α-cristobalite SiO<sub>2</sub>(101) surface with 4.9 single silanol groups per nm², band of the C-H stretch of CH2 bonded to two C (mixed with the symmetric C-H stretch of CH2 bonded to two C; one mode per cell) at the reacting site after the step O-H* + Ir(MeCp)(chd) → O-Ir(chd)* + MeCpH (chd = 1,3-cyclohexadiene), computational cell 1.6 nm² in area by PBEsol (remark: not checked against measurements; the product may have lower forms; rough, from few k-points) -> sum of the two in-plane components of the infrared intensity per cell 29 km/mol
β-Si<sub>3</sub>N<sub>4</sub>(0001) with 6.0 OH/nm² and 6.0 NH/nm², band of the rock of CH3 bonded to N (mixed with the antisymmetric deformation of CH3 bonded to N; the highest in wavenumber of 3 such; 3 modes per cell) at the reacting site after the step O-H* + Hf(NMe2)4 → O-Hf(NMe2)3* + HNMe2, computational cell 1.5 nm² in area by rev-vdW-DF2 (remark: not checked against measurements; the product may have lower forms) -> out-of-plane IR intensity per cell 12 km/mol
surface-hydroxylated α-Al<sub>2</sub>O<sub>3</sub>(0001) with bridge-bonded OH at an areal density of 15.3 nm⁻², band of the O-H stretch of hydrogen-bonded OH bonded to two Al (the 2nd highest in wavenumber of 4 such; one mode per cell) at the reacting site after the step O-H* + (O)2HfCl2* → (O)3HfCl* + HCl (earlier: HfCl4 binds at O-H and loses Cl as HCl, then the grafted group loses Cl as HCl to another O-H), computational cell 1.4 nm² in area by PBEsol (remark: not checked against measurements; the product may have lower forms) -> out-of-plane IR intensity per cell 0.2 km/mol
AlN(10-10) with all Al on-top sites singly occupied by OH and all N on-top sites by H, band of the antisymmetric Al-N stretch of NH bonded to three Al (2 modes per cell) at the reacting site before the step O-H* + MoO2Cl2 → O-MoO2Cl* + HCl, computational cell 0.9 nm² in area by PBEsol (remark: not checked against measurements; less sure, as it couples to atoms that were held) -> out-of-plane IR intensity per cell 1.5 km/mol
adsorbate-free Si(001)-(2x1), band of the antisymmetric Ge-H stretch of GeH3 bonded to Ge (2 modes per cell) at the reacting site after the step GeH4(g) → GeH3* + H* (at neighbouring atoms of two dimers in one row (bare Si and bare Ge)), computational cell 2.4 nm² in area by PBEsol (remark: not checked against measurements; the product may have lower forms) -> out-of-plane IR intensity per cell 4.9 km/mol
Mo(110) with no preadsorbed species, band of the skeletal bend at C bonded to three C and Ru (the 3rd highest in wavenumber of 3 such; 2 modes per cell) at the reacting site after the step Ru(dmbd)(CO)3 → Ru(dmbd)(CO)2* + CO* (dmbd = 2,3-dimethylbutadiene), computational cell 1.1 nm² in area by rev-vdW-DF2 (remark: not checked against measurements; the product may have lower forms) -> out-of-plane IR intensity per cell 1.4 km/mol
Ru(0001), with a quarter layer of O in hcp hollows (2×2), band of the C-H stretch of CH3 bonded to three Ru (the lower in wavenumber of 2 such; one mode per cell) at the reacting site after the step AlMe3 → AlMe2* + Me*, 1.0 nm² cell by rev-vdW-DF2 (remark: not checked against measurements; the product may have lower forms) -> out-of-plane IR intensity per cell 0.0 km/mol
hydroxylated m-HfO<sub>2</sub>(-111) (2.3 terminal OH and 2.3 μ-OH per nm²), band of the Hf-O stretch of O bonded to two Hf (mixed with the antisymmetric Hf-O stretch of O bonded to four Hf; one mode per cell) at the reacting site after the step O-H* + Hf(OMe)4 → O-Hf(OMe)3* + MeOH, computational cell 1.3 nm² in area by rev-vdW-DF2 (remark: not checked against measurements; the product may have lower forms) -> out-of-plane IR intensity per cell 39 km/mol
Si<sub>0.5</sub>Ge<sub>0.5</sub>(100) with each dimer bearing OH at its Si end and H at its Ge end, on alternating sides from dimer to dimer along the row, band of the Ge-H stretch of GeH bonded to three Si (one mode per cell) at the reacting site after the step O-H* + MoO2Cl2 → O-MoO2Cl* + HCl, computational cell 1.2 nm² in area by r2SCAN+rVV10 (remark: not checked against measurements; one random arrangement of the alloy; the product may have lower forms) -> out-of-plane IR intensity per cell 13 km/mol